DFT results

Formula & Space group & Case & Method & Remark & Defect formation energy [eV] \\
\hline
C$_{4}$HfW$_{2}$Zr & C2/m & neutral Zr on the W site (ZrW), 32-atom cell, from the pure elements & r²SCAN+SOC & doubtful: it includes the strain energy of another functional's geometry & -2.01 \\
AsIn$_{8}$N$_{7}$ & Pm & neutral In vacancy (VIn) (site 5 of 8), 32-atom cell, from the pure elements & DFT-PBEsol & doubtful: the cell, or its vacuum, may be too small for this result & 4.35 \\